{"compound": "bare W(110) slab", "system": "(cyclopentadienyl)tris(dimethylamido)hafnium adsorbed on a full inhibitor layer of aniline (bound by aniline → C6H6N* + ½ H2; 2.0 per nm²), simulation cell cross-section 1.48 nm²", "method": "r²SCAN+rVV10", "remark": "its electronic state is in doubt", "d(H_ads–W_surf), shortest [angstrom]": 2.94, "Δz of the precursor's Hf from the undisturbed layer's top heavy atom, positive above it [angstrom]": 3.3, "sum of the Bader net atomic charges over the adsorbed molecule [e]": -0.05}